Computed values

amorphous InGaZnO_x (In/Ga/Zn molar ratio 5/1/3), O atom (neighbours Zn at 1.91 Å (which has 4 O), Zn at 1.97 Å (4 O), In at 2.20 Å (4 O), In at 2.33 Å (4 O); 2.63 Å from the defect) at an O vacancy with one H 2.5 Å away (charge -1; as H on metal; the missing O was bonded to 3 In and 1 Zn; the metals nearest to the vacant site are In at 1.6 Å, In at 1.8 Å, Zn at 2.7 Å, In at 2.7 Å and In at 3.3 Å) by DFT (r2SCAN) (remark: such values missed their lab check; a learned potential made the glass; metals trap two of the electrons, and in HSE06 such forms are almost never as stable as charge +1) => ¹⁷O quadrupole coupling constant (C_Q) 2.89 MHz, asymmetry parameter of the nuclear quadrupole interaction 0.61
amorphous indium zinc oxide with an atomic In:Zn ratio of 1:5, O atom (bonded to 2 In and 2 Zn; 3.24 Å from the defect) at an O vacancy with one H 2.6 Å away (charge +1; as H on metal; the missing O was bonded to 1 In and 3 Zn; the metals nearest to the vacant site are Zn at 2.4 Å, Zn at 2.6 Å, Zn at 2.7 Å, In at 2.9 Å and Zn at 3.1 Å) by DFT (r2SCAN) (remark: such values missed their lab check; a learned potential made the glass; includes a lasting rearrangement of the glass) => ¹⁷O quadrupole coupling constant (C_Q) 3.32 MHz, asymmetry parameter of the nuclear quadrupole interaction 0.54
amorphous gallium zinc oxide with an atomic Ga:Zn ratio of 1:2, O atom (bonded to 2 Ga and 1 Zn; 2.84 Å from the defect) at interstitial H (charge -1; as a hydroxyl; nearest metals Zn at 2.5 Å, Zn at 2.6 Å, Ga at 2.7 Å, Zn at 2.7 Å and Ga at 2.7 Å) by HSE06 on r2SCAN geometries (remark: such values missed their lab check; a learned potential made the glass; metals trap two of the electrons, and in HSE06 such forms are almost never as stable as charge +1; includes a lasting rearrangement of the glass) => ¹⁷O quadrupole coupling constant (C_Q) 5.87 MHz
amorphous indium zinc oxide with an atomic In:Zn ratio of 1:1, O atom (bonded to 3 In and 1 Zn at 2.00 to 2.26 Å), quenched structure 5, no defects by r2SCAN with semicore states (remark: such values missed their lab check; a learned potential made the glass) => ¹⁷O quadrupole coupling constant (C_Q) -2.04 MHz
amorphous InGaZnO_x (In/Ga/Zn molar ratio 1/3/6), O atom (bonded to 3 Zn at 1.84 to 1.93 Å), quenched structure 8, no defects by r2SCAN with semicore states (remark: such values missed their lab check; a learned potential made the glass) => ¹⁷O quadrupole coupling constant (C_Q) 3.50 MHz
amorphous gallium zinc oxide with an atomic Ga:Zn ratio of 5:1, O atom (bonded to 2 Ga and 1 Zn; 2.30 Å from the defect) at an O vacancy with one H 4.0 Å away (charge +1; as H on metal; the missing O was bonded to 3 Ga; the metals nearest to the vacant site are Ga at 1.7 Å, Ga at 2.1 Å, Ga at 2.4 Å, Ga at 3.0 Å and Ga at 3.4 Å) by LAK on r2SCAN geometries (remark: such values missed their lab check; a learned potential made the glass; includes a lasting rearrangement of the glass) => ¹⁷O quadrupole coupling constant (C_Q) 5.90 MHz
amorphous indium gallium oxide with an atomic In:Ga ratio of 1:5, O atom (neighbours Ga at 1.80 Å (which has 4 O), Ga at 1.84 Å (3 O); 3.26 Å from the defect) at an O vacancy holding one H (charge -1; as H on metal; the missing O was bonded to 1 In and 2 Ga; nearest metals Ga at 1.8 Å, In at 2.1 Å, Ga at 2.1 Å, Ga at 3.4 Å and Ga at 3.6 Å) by DFT (r2SCAN) (remark: such values missed their lab check; a learned potential made the glass; metals trap two of the electrons, and in HSE06 such forms are almost never as stable as charge +1) => ¹⁷O quadrupole coupling constant (C_Q) 4.27 MHz, asymmetry parameter of the nuclear quadrupole interaction 0.71
amorphous InGaZnO_x (In/Ga/Zn molar ratio 5/1/6), O atom (bonded to 2 In and 2 Zn; 3.25 Å from the defect) at an O vacancy (charge +2; the missing O was bonded to 2 In and 2 Zn; nearest metals Zn at 2.2 Å, In at 2.2 Å, Zn at 2.6 Å, In at 2.6 Å and Ga at 3.3 Å) by DFT (r2SCAN) (remark: such values missed their lab check; a learned potential made the glass) => ¹⁷O quadrupole coupling constant (C_Q) 2.06 MHz, asymmetry parameter of the nuclear quadrupole interaction 0.31
amorphous indium gallium oxide with an atomic In:Ga ratio of 1:1, O atom (bonded to 3 In at 2.06 to 2.14 Å), quenched structure 8, no defects by LAK on r2SCAN geometries (remark: such values missed their lab check; a learned potential made the glass) => ¹⁷O quadrupole coupling constant (C_Q) 5.59 MHz
amorphous In-Ga-Zn oxide (In:Ga:Zn = 2:1:3), O atom (bonded to 1 In and 3 Zn at 1.95 to 2.15 Å), defect-free, quenched sample 5 by r2SCAN with semicore states (remark: such values missed their lab check; a learned potential made the glass; the sign means little, as η is near 1) => ¹⁷O quadrupole coupling constant (C_Q) -2.90 MHz
In₂O₃ (amorphous), O atom (bonded to 4 In; 3.42 Å from the defect) at interstitial H (charge +1; as a hydroxyl; nearest metals In at 2.4 Å, In at 2.7 Å, In at 2.8 Å, In at 2.9 Å and In at 3.7 Å) by LAK on r2SCAN geometries (remark: such values missed their lab check; a learned potential made the glass; the sign means little, as η is near 1) => ¹⁷O quadrupole coupling constant (C_Q) 2.89 MHz
amorphous InGaZnO_x (In/Ga/Zn molar ratio 2/3/1), O atom (bonded to 2 In, 1 Ga and 1 Zn at 1.88 to 2.26 Å), quenched structure 6, no defects by r2SCAN with semicore states (remark: such values missed their lab check; a learned potential made the glass) => ¹⁷O quadrupole coupling constant (C_Q) -1.62 MHz
amorphous indium zinc oxide with an atomic In:Zn ratio of 1:2, O atom (bonded to 2 In and 1 Zn at 1.95 to 2.13 Å), quenched structure 4, no defects by LAK on r2SCAN geometries (remark: such values missed their lab check; a learned potential made the glass) => ¹⁷O quadrupole coupling constant (C_Q) 2.85 MHz
amorphous In-Ga oxide (In:Ga = 3:1), O atom (bonded to 4 In; 3.98 Å from the defect) (the lower in coupling of 2 such) at interstitial H (charge +1; as a hydroxyl; nearest metals In at 2.6 Å, In at 2.6 Å, In at 2.6 Å, In at 2.8 Å and In at 3.2 Å) by HSE06 on r2SCAN geometries (remark: such values missed their lab check; a learned potential made the glass; includes a lasting rearrangement of the glass) => ¹⁷O quadrupole coupling constant (C_Q) -2.45 MHz
amorphous InGaZnO_x (In/Ga/Zn molar ratio 3/2/1), O atom (bonded to 2 In and 1 Ga; 3.22 Å from the defect) at an O vacancy holding two H (charge +2; as one H on metal and a hydroxyl; the missing O was bonded to 2 In, 1 Ga and 1 Zn; nearest metals Zn at 1.8 Å, Ga at 1.9 Å, In at 2.8 Å, In at 2.8 Å and In at 3.2 Å) by LAK on r2SCAN geometries (remark: such values missed their lab check; a learned potential made the glass) => ¹⁷O quadrupole coupling constant (C_Q) 4.54 MHz
amorphous In-Ga-Zn oxide (In:Ga:Zn = 3:1:2), O atom (bonded to 2 In and 2 Ga; 3.72 Å from the defect) at an O vacancy holding two H (charge +2; as one H on metal and a hydroxyl; the missing O was bonded to 4 In; nearest metals In at 2.1 Å, In at 2.3 Å, In at 2.3 Å, In at 2.6 Å and Ga at 3.5 Å) by LAK on r2SCAN geometries (remark: such values missed their lab check; a learned potential made the glass) => ¹⁷O quadrupole coupling constant (C_Q) 3.35 MHz
amorphous In-Ga-Zn oxide (In:Ga:Zn = 3:1:1), O atom (bonded to 3 In and 1 Zn; 3.66 Å from the defect) at an O vacancy holding one H (charge -1; as H on metal; the missing O was bonded to 2 In and 2 Zn; nearest metals Zn at 1.9 Å, In at 2.2 Å, In at 2.3 Å, Zn at 2.3 Å and Zn at 3.0 Å) by LAK on r2SCAN geometries (remark: such values missed their lab check; a learned potential made the glass; it may ionize in a larger cell; metals trap two of the electrons, and in HSE06 such forms are almost never as stable as charge +1; the sign means little, as η is near 1) => ¹⁷O quadrupole coupling constant (C_Q) -1.91 MHz
amorphous InGaZnO_x (In/Ga/Zn molar ratio 10/1/1), O atom (bonded to 2 In and 1 Zn; 3.06 Å from the defect) at interstitial H (charge -1; as H on metal; nearest metals Zn at 1.8 Å, In at 1.9 Å, In at 2.9 Å, In at 3.3 Å and In at 3.4 Å) by HSE06 on r2SCAN geometries (remark: such values missed their lab check; a learned potential made the glass; the structure isn't a minimum in HSE06; usually not the lowest form at this charge) => ¹⁷O quadrupole coupling constant (C_Q) 2.46 MHz
amorphous gallium zinc oxide with an atomic Ga:Zn ratio of 1:5, O atom (bonded to 1 Ga and 2 Zn; to 1 Ga and 3 Zn without the defect; 1.77 Å from the defect) at an O vacancy (charge +2; the missing O was bonded to 1 Ga and 2 Zn; nearest metals Ga at 1.8 Å, Zn at 2.1 Å, Zn at 2.5 Å, Zn at 3.2 Å and Zn at 3.6 Å) by HSE06 on r2SCAN geometries (remark: such values missed their lab check; a learned potential made the glass) => ¹⁷O quadrupole coupling constant (C_Q) 6.06 MHz
amorphous InGaZnO_x (In/Ga/Zn molar ratio 4/1/1), O atom (bonded to 2 In and 1 Zn; 2.66 Å from the defect) at an O vacancy holding one H (charge -1; as H on metal; the missing O was bonded to 3 In; nearest metals In at 2.0 Å, In at 2.1 Å, In at 2.3 Å, In at 3.1 Å and In at 3.3 Å) by HSE06 on r2SCAN geometries (remark: such values missed their lab check; a learned potential made the glass; metals trap two of the electrons, and in HSE06 such forms are almost never as stable as charge +1; includes a lasting rearrangement of the glass) => ¹⁷O quadrupole coupling constant (C_Q) 6.46 MHz
amorphous gallium zinc oxide with an atomic Ga:Zn ratio of 2:1, O atom (bonded to 3 Ga; 2.57 Å from the defect) at an O vacancy with one H 3.6 Å away (charge -1; as H on metal; the missing O was bonded to 2 Ga and 1 Zn; the metals nearest to the vacant site are Ga at 1.5 Å, Ga at 1.6 Å, Zn at 2.1 Å, Ga at 3.2 Å and Ga at 3.2 Å) by LAK on r2SCAN geometries (remark: such values missed their lab check; a learned potential made the glass; metals trap two of the electrons; includes a lasting rearrangement of the glass) => ¹⁷O quadrupole coupling constant (C_Q) 4.81 MHz
amorphous InGaZnO_x (In/Ga/Zn molar ratio 1/2/1), O atom (bonded to 1 In, 1 Ga and 1 Zn at 1.82 to 2.05 Å), quenched structure 6, no defects by LAK on r2SCAN geometries (remark: such values missed their lab check; a learned potential made the glass) => ¹⁷O quadrupole coupling constant (C_Q) 4.63 MHz
amorphous InGaZnO_x (In/Ga/Zn molar ratio 1/1/4), O atom (bonded to 1 In, 1 Ga and 2 Zn; 2.93 Å from the defect) at interstitial H (charge +1; as a hydroxyl; nearest metals Zn at 2.3 Å, Ga at 2.4 Å, Zn at 2.5 Å, Ga at 2.6 Å and Zn at 3.1 Å) by LAK on r2SCAN geometries (remark: such values missed their lab check; a learned potential made the glass; includes a lasting rearrangement of the glass) => ¹⁷O quadrupole coupling constant (C_Q) 1.86 MHz
amorphous InGaZnO₄ generated with a cooling rate of 270 K/ps, O atom (bonded to 3 In and 1 Ga; 2.93 Å from the defect) at an O vacancy with one H 4.0 Å away (charge -1; as H on metal; the missing O was bonded to 2 In and 1 Ga; the metals nearest to the vacant site are Zn at 1.7 Å, In at 2.0 Å, In at 2.5 Å, Zn at 3.0 Å and Ga at 3.5 Å) by HSE06 on r2SCAN geometries (remark: such values missed their lab check; a learned potential made the glass; it may ionize in a larger cell; metals trap two of the electrons, and in HSE06 such forms are almost never as stable as charge +1) => ¹⁷O quadrupole coupling constant (C_Q) -1.61 MHz